Computed values

compound  case  method  remark  result
wurtzite Al0.75Sc0.25N with O on 12.5% of the anion sites and compensating vacancies on 4.17% of the cation sites  stress-free, one quasi-random Al34Sc12N42O6 cell, uniform polarization reversal through the layered hexagonal structure  r2SCAN+rVV10  not checked against measurements  energy barrier to polarisation reversal, ΔEb 119.6 meV per formula unit; E_reversed − E_initial (dopants fixed in place) 23.9 meV per formula unit
polar o-HfO2 co-doped on the cation sublattice with Gd (6.25%) and Nb (6.25%)  stress-free, one quasi-random Hf28Gd2Nb2O64 cell, lowest unconstrained path found for polarization reversal in 32 formula units  r2SCAN+rVV10  not checked against measurements; its saddle is one of uniform reversal  energy barrier to polarisation reversal, ΔEb 54.7 meV per formula unit
wz-GaN with a cation-site Sc concentration of 16.7%  stress-free, one quasi-random Ga40Sc8N48 cell, lowest unconstrained path found for polarization reversal in 48 formula units  r2SCAN+rVV10  not checked against measurements  energy barrier to polarisation reversal, ΔEb 103.2 meV per formula unit
Sc-doped wurtzite GaN with Sc on 41.7% of cation sites, confined to alternate (0001) planes  stress-free, Ga28Sc20N48 cell, lowest unconstrained path found for polarization reversal in 48 formula units  r2SCAN  not checked against measurements  energy barrier to polarisation reversal, ΔEb 71.3 meV per formula unit
HfO2:Sr (Pca2₁, Sr on 6.25% of cation sites, 3.12% of O sites vacant for charge balance), dopants filling adjacent (010) cation planes in turn  stress-free, Hf30Sr2O62 cell, uniform polarization reversal through the tetragonal structure  HSE06 on r2SCAN+rVV10 geometries  not checked against measurements; the tetragonal structure is no minimum here, so the path may pass by others  energy barrier to polarisation reversal, ΔEb 92.3 meV per formula unit
polar orthorhombic (Pca21) ZrO2 with Sc on 3.12% of the cation sites and Nb on 3.12% of the cation sites  stress-free, one quasi-random Zr30ScNbO64 cell, uniform polarization reversal with oxygen crossing the cation planes, through Pbcm  LDA  not checked against measurements  energy barrier to polarisation reversal, ΔEb 129.4 meV per formula unit; E_reversed − E_initial (dopants fixed in place) -0.1 meV per formula unit; ½ΔP on switching, c-axis component 66.3 μC cm⁻²
wz-Al0.75Sc0.25N with a cation-site La concentration of 16.7%  (0001) film at +1% biaxial strain, one quasi-random Al28Sc12La8N48 cell, lowest unconstrained path found for polarization reversal in 48 formula units  r2SCAN+rVV10  not checked against measurements  energy barrier to polarisation reversal, ΔEb 26.9 meV per formula unit
Hf0.5Zr0.5O2 (Pca2₁) doped with Ti at 6.25% of the cation sublattice  (111) film at +3% biaxial strain, one quasi-random Hf15Zr15Ti2O64 cell, lowest unconstrained path found for polarization reversal in 32 formula units  r2SCAN+rVV10  not checked against measurements  energy barrier to polarisation reversal, ΔEb 13.2 meV per formula unit
Al0.75Sc0.25N (wurtzite), Zr content 12.5% of cation sites, compensating cation vacancies 4.17% of cation sites  stress-free, one quasi-random Al28Sc12Zr6N48 cell, uniform polarization reversal through the layered hexagonal structure  LDA  not checked against measurements  energy barrier to polarisation reversal, ΔEb 47.9 meV per formula unit; E_reversed − E_initial (dopants fixed in place) 33.7 meV per formula unit; ½ΔP on switching, c-axis component 84.8 μC cm⁻²
polar orthorhombic (Pca21) ZrO2 with In on 3.12% of the cation sites and Nb on 3.12% of the cation sites  stress-free, one quasi-random Zr30InNbO64 cell, uniform polarization reversal with oxygen crossing the cation planes, through Pbcm  r2SCAN+rVV10  not checked against measurements  energy barrier to polarisation reversal, ΔEb 127.8 meV per formula unit; E_reversed − E_initial (dopants fixed in place) -0.1 meV per formula unit; ½ΔP on switching, c-axis component 66.8 μC cm⁻²
Hf0.5Zr0.5O2 (Pca2₁) doped with Ce at 6.25% of the cation sublattice  (001) film at -2% biaxial strain, one quasi-random Hf15Zr15Ce2O64 cell, uniform polarization reversal with the polar and spacer layers swapping roles  r2SCAN+rVV10  not checked against measurements  energy barrier to polarisation reversal, ΔEb 52.1 meV per formula unit; E_reversed − E_initial (dopants fixed in place) -0.6 meV per formula unit; ½ΔP on switching, c-axis component 57.4 μC cm⁻²
wurtzite GaN with Ca on 16.7% of the cation sites and Ta on 8.33% of the cation sites  stress-free, one quasi-random Ga36Ca8Ta4N48 cell, uniform polarization reversal through the layered hexagonal structure  PBEsol  not checked against measurements  energy barrier to polarisation reversal, ΔEb 295.7 meV per formula unit; E_reversed − E_initial (dopants fixed in place) 15.1 meV per formula unit; ½ΔP on switching, c-axis component 122.7 μC cm⁻²
wurtzite AlN co-doped with Ca (25% of cation sites) and Zr (25% of cation sites)  stress-free, one quasi-random Al24Ca12Zr12N48 cell, lowest unconstrained path found for polarization reversal in 48 formula units  HSE06 on r2SCAN+rVV10 geometries  not checked against measurements  energy barrier to polarisation reversal, ΔEb 32.3 meV per formula unit
wurtzite-structure GaN with an overall cation-site Sc fraction of 16.7% and the dopants filling adjacent cation layers along c in turn  stress-free, Ga40Sc8N48 cell, uniform polarization reversal through the layered hexagonal structure  r2SCAN  not checked against measurements  energy barrier to polarisation reversal, ΔEb 370.7 meV per formula unit; E_reversed − E_initial (dopants fixed in place) 0.1 meV per formula unit
ZrO2 (Pca2₁) doped with Ti at 6.25% of the cation sublattice  stress-free, one quasi-random Zr30Ti2O64 cell, lowest unconstrained path found for polarization reversal in 32 formula units  HSE06 on r2SCAN+rVV10 geometries  not checked against measurements; the saddle is unconfirmed  energy barrier to polarisation reversal, ΔEb 24.6 meV per formula unit
polar orthorhombic (Pca21) Hf0.5Zr0.5O2 with Sb on 6.25% of the cation sites and compensating vacancies on 1.56% of the O sites  stress-free, one quasi-random Hf15Zr15Sb2O63 cell, lowest unconstrained path found for polarization reversal in 32 formula units  LDA  not checked against measurements  energy barrier to polarisation reversal, ΔEb 44.2 meV per formula unit